DFT results

compound	space group	system	method	remark	top zone-centre optical mode [cm-1]
AgMn2InTe4	I-42m	-1.5% biaxial strain in the (001) plane	PBEsol	without LO-TO splitting	203